Simulation summary

(010) BiIn2Sb surface (space group P2_1/m), 4.8-Å-thick slab
functional: PBE
remark: doubtful
density of states within about 0.2 eV of the Fermi level: 0.217 states/eV per atom

(100) Ni2Si2Y surface (space group I4/mmm), 7.9-Å-thick slab
functional: PBE
density of states within about 0.2 eV of the Fermi level: 0.677 states/eV per atom